gas-phase reaction InOF⁻ → InO⁻ + F / ωB97M-V//ωB97X-D3(BJ) (remark: not checked against measurements) / dissociation energy at 0 K: 3.83 eV
CH₄(ads) on Al-terminated CuAl₂(001), θ phase / optB88-vdW//rev-vdW-DF2 (remark: the same calculation in rev-vdW-DF2 missed its lab check) / adsorption energy (negative values indicate binding): -0.15 eV
hydroxylated (0001) surface of hexagonal La₂O₃ with 10.0 OH groups per nm², Zr atom (in C9H17N2Zr; bonded to 2 N and 5 C, and to 2 O of the surface) of the adsorbed product of the step O-H* + ZrCp(NMe2)3 → O-Zr(C5H5)(NMe2)2* + HNMe2, adsorbed at a surface density of 0.83 × 10¹⁴ per cm² / r2SCAN+rVV10 (remark: one of several forms of this termination; the surface is metastable, as it has a lower form; the product may have lower forms) / Δz above the uppermost heavy atom of the adsorbate-free surface: 1.6 Å
gas-phase reaction IrF3 → IrF2 + F / r2SCAN+rVV10//PBE0-D3(BJ) (remark: not checked against measurements) / enthalpy of reaction at 298 K: 328.4 kJ/mol
bare (0001) face of ruthenium, reaction Hf(NMe2)4 → C8H23HfN4* + H* (by C-H scission; Hf(NMe2)4 = tetrakis(dimethylamido)hafnium) at a full inhibitor layer of C6H6 (bound by C6H6 → C6H6*; 2.5 per nm²), less one molecule per cell,, lateral cell area 1.57 nm², under 10 Pa of gas / transition-state theory on optB88-vdW//r2SCAN+rVV10 (remark: not checked against measurements; an unconfirmed saddle; assumes that the H is carried off; no path to this product was searched; the inhibitors move aside, over an unknown barrier; with estimated vibrations) / log₁₀ of the net reaction rate per surface site (s⁻¹) at 150 °C, side reactions ignored: -2.1 / log₁₀ of the net reaction rate per surface site (s⁻¹) at 250 °C, side reactions ignored: -2.9 / log₁₀ of the net reaction rate per surface site (s⁻¹) at 350 °C, side reactions ignored: -3.5
MoSi₂ (moly disilicide) [I4/mmm], isolated [100] nanowire with a diameter of 1.65 nm, made, longitudinal transport at 300 K, one 51-atom Mo₁₇Si₃₄ unit per period / RPBE on rescaled r2SCAN geometries (remark: not checked against measurements; functionals differ widely on its moments; its moments gain little, and may vanish with more k-points; the k-mesh may miscount a channel) / ballistic conductance G_b: 9.07 G₀ / ballistic conductance per unit area: 0.324 ×10¹⁵ S/m² / per-area ballistic conductance ratio (G/A)/(G/A)_bulk: 2.91 / conductivity relative to bulk at the same constant relaxation time: 1.32
single gas-phase pair of neutral Al and Kr atoms, lowest potential curve found, separated-atom asymptote set to zero / scalar-relativistic Hartree-Fock (remark: not checked against measurements) / potential energy of interaction with the atoms 1.8 Å apart: 6.452 eV / potential energy of interaction with the atoms 2 Å apart: 3.554 eV / potential energy of interaction with the atoms 2.2 Å apart: 2.072 eV / potential energy of interaction with the atoms 2.4 Å apart: 1.259 eV / potential energy of interaction with the atoms 2.6 Å apart: 0.781 eV / potential energy of interaction with the atoms 2.8 Å apart: 0.486 eV
an N vacancy near the interface of Si3N4 on Si(001), 2.4 Å into the amorphous Si3N4 from interface 1, at a site bonded to 3 Si / HSE (remark: one site in one model) / net spin moment, q = 0: 1 Bohr magnetons / shortest Si-Si distance across the vacancy in charge state 0: 2.79 Å / maximum Hirshfeld spin moment on a single atom (Si), charge state 0: 0.46 Bohr magnetons
4H-carborundum, Ni at an interstitial site, charge-state-specific ground-state geometry / HSE (remark: not checked against measurements) / one third of the trace of the isotropic elastic dipole tensor, Tr(P)/3, in the 0 charge state (positive if the defect expands the lattice): 12.0 eV
otherwise H-covered Si(001)-2×1, calculated in a cell of four dimers, reaction Cl* + H* → HCl(g) (recombinative desorption) at neighbouring atoms of two dimers in one row (Si-Cl and Si-H), A = 1.18 nm² per surface cell / transition-state theory on HSE06-D3(BJ)//r2SCAN+rVV10 with a CCSD(T) cluster correction (remark: r2SCAN+rVV10 missed its lab check on barriers; a lower path may exist; the saddle may be that of another motion) / lg(k/s⁻¹) at 400 °C: -9.3 / lg(k/s⁻¹) at 600 °C: -3.8 / lg(k/s⁻¹) at 800 °C: -0.3 / lg(k/s⁻¹) at 1000 °C: 2.1
SiF adlayer on Si-terminated Mo₃Si(110), in-plane cell area 1.35 nm² / optB88-vdW//rev-vdW-DF2 (remark: not checked against measurements; at best metastable in rev-vdW-DF2) / integral formation energy per adsorbate at 12.6 nm⁻² coverage, vs. HF(g), SiH₄(g) and H₂(g): -1.22 eV / integral formation energy per adsorbate at 13.3 nm⁻² coverage, vs. HF(g), SiH₄(g) and H₂(g): -1.15 eV
gas-phase reaction CH2I2 → CH2I + I / a collision-limit estimate on r2SCAN-D4//PBE0-D3(BJ) (remark: not checked against measurements) / log₁₀ of the upper-bound high-pressure-limit rate coefficient in s⁻¹ at 200 °C: -4.2 / log₁₀ of the upper-bound high-pressure-limit rate coefficient in s⁻¹ at 300 °C: -0.5 / log₁₀ of the upper-bound high-pressure-limit rate coefficient in s⁻¹ at 400 °C: 2.1
α-cristobalite SiO2(101) with 4.9 single silanols per nm², C atom (in C2F3O2; bonded to 2 O and C) of the adsorbed product of the step OH* + CF3COOH → O2CCF3* + H2O, coverage 0.61 per nm² / r2SCAN+rVV10 (remark: the product may have lower forms) / shortest C–O bond: 1.20 Å / distance from C to its farthest bonded O neighbor: 1.32 Å / bond distance R(C–C): 1.55 Å / Δz above the uppermost heavy atom of the adsorbate-free surface: 1.1 Å
isolated Zr atom on a suspended pristine 1T-PtS₂ monolayer / rev-vdW-DF2 on r2SCAN+rVV10 geometries (remark: the same calculation in r2SCAN+rVV10 missed its lab check) / maximum binding energy over all sites, relative to the free atom (positive = bound): 7.93 eV / transition-state energy for penetration relative to the free atom: -5.12 eV
amorphous In₂O₃ (a-In₂O₃), O atom (bonded to 3 In; 3.03 Å from the defect) at interstitial H (charge -1; as H on metal; nearest metals In at 1.9 Å, In at 2.0 Å, In at 2.9 Å, In at 3.0 Å and In at 3.2 Å) / r²SCAN (remark: not checked against measurements; a learned potential made the glass; usually not the lowest form at this charge; without the cell's charged background, about 0.2 eV higher per unit of positive charge; with the core hole its sign may differ) / initial-state O 1s core-level binding energy shift relative to the O average in the defect-free film: 0.03 eV / initial-state oxygen 1s core-electron binding energy minus that of the same atom without the defect: 0.00 eV
Rh/Rh(111), single adatom at an A-type step with alternating Rh and Sn edge atoms / GGA-PBEsol (remark: the same calculation in r2SCAN+rVV10 missed its lab check on metal adatoms; the added element's arrangement is assumed) / step-foot adsorption energy, E_ads = E(slab+atom) − E(slab) − E(atom): -6.157 eV
fluorinated α-Al2O3(0001), with 15.3 bridging F per nm², etch step *AlF3 + *O + HF(g) + HF(g) → *AlF3-F + *O-H + HF(g) (HF splitting its H-F bond over AlF3 and O, with a second HF as the proton's relay), surface area of 1.37 nm² per cell / ωB97M-V//r2SCAN+rVV10 (remark: not checked against measurements; a surface atom is also pulled from its site) / net reaction energy including product desorption, relative to the separated reactants: 0.30 eV / ΔE from separated reactants to adsorbed products, prior to desorption: -0.02 eV / product desorption energy: 0.32 eV
the gas-phase dissociative ionization e⁻ + Zr(vinyl)(OMe)3 → Zr(OMe)3⁺ + C2H3 + 2 e⁻ / ωB97M-V//ωB97X-D3(BJ) (remark: not checked against measurements) / thermochemical threshold E_th(0 K): 9.32 eV
gaseous Ti(NMe2)3⁺, singlet, cation of: tris(dimethylamido)titanium / ωB97X-D3(BJ) / q_Hirshfeld(Ti): 0.71 e / net charge on each dimethylamido ligand from Hirshfeld population analysis: 0.10 e
polar orthorhombic (Pca21) ZrO₂ with Mn on 3.12% of the cation sites and compensating vacancies on 1.56% of the O sites, zero stress, one Zr₃₁MnO₆₃ SQS supercell, best unconstrained minimum-energy path found for switching 32 f.u. / r²SCAN (remark: not checked against measurements) / barrier height for polarization switching: 30.2 meV per formula unit
single gas-phase pair of neutral Br and Au atoms, head-on impact, CM-frame energies, lowest electronic state obtained / scalar-relativistic LDA (remark: not checked against measurements) / apsis of the collision at 1000 eV: 0.698 Å / apsis of the collision at 3000 eV: 0.512 Å
a Si dangling bond (backed by two O and one Si) near the interface of SiO2 on Si(110), 1.4 Å into the amorphous SiO2 from interface 1, total charge 0, reaction: Si• + H2O → Si-OH + H / r2SCAN+rVV10 (remark: one path at one site in one model; the released atom ends up bonded, not free; an end point may not be fully relaxed; not checked against measurements) / final-state energy relative to the isolated neutral dangling bond and gas-phase H₂O: -1.10 eV
gaseous Pt(MeCp)Me3, name: trimethyl(methylcyclopentadienyl)platinum / binary-encounter-Bethe (BEB) theory on Hartree-Fock orbitals with an ωB97M-V threshold (remark: not checked against measurements; Hartree-Fock's electronic state may differ from DFT's) / total electron-impact ionization cross section at the peak: 28.3 Å² / electron energy at the ionization cross section maximum: 74 eV
the gas-phase dissociation TeCl(SH) → Te(SH) + Cl / CCSD(T)//ωB97X-D3(BJ) (remark: not checked against measurements) / BDE(0 K): 2.55 eV